DFT results

formula	space group	system	theory	remark	result
Nb3Sn	Pm-3m, cubic	-	PET-MAD-S 1.6 (machine-learned potential)	doubtful: the cell is unstable against strain in DFT	C11 142.7 GPa; C12 147.2 GPa; C44 72.29 GPa
L11 CuNi	R-3m, rhombohedral	-	PET-OMat-S (machine-learned potential)	-	V/N 11.2 A^3/atom
ScYAl2O6	R3	-	MACE-MPA-0 (machine-learned potential)	without LO-TO splitting	top zone-centre optical mode 720 cm-1
BiEu3P	P-6m2, hexagonal	on the lattice of Ba3PBi	PBE	-	calculated band gap 0.00 eV
Pd3Sn	P-6m2, hexagonal	-	LDA	-	mean Fermi velocity ⟨v_F⟩ 3.918 10⁵ m/s
Mg3Cd2Zn3Te8	Cmm2	-	PBE+D3(BJ)	-	direction-averaged hole mass m_h (harmonic mean) 0.271 mₑ
CoGeNiSi	Pmm2, orthorhombic	-0.75% uniaxial strain along [100]	SevenNet-l3i5 (machine-learned potential)	-	V/N 12.3 A^3/atom
BiSbS3	Cm	-	PBE+D3(BJ)	-	calculated band gap 0.67 eV